Simulation summary

When TiPN3 [C2/c] is calculated with r²SCAN shifted to the HSE06 gap, the refractive index at long wavelengths is 2.87, the electronic permittivity is 8.26, the refractive index at 589 nm is 3.29, the birefringence at long wavelengths is 0.258, the birefringence at 589 nm is 0.395 and the onset of direct absorption at 1 per μm is 2.35 eV.